tetragonal Ag2HgSbTe4 [I-42m] by DFT-PBEsol → cell volume per atom 34 A^3/atom
ZrGa2Al [I-4m2] by HSE03+SOC → cell volume per atom 17 A^3/atom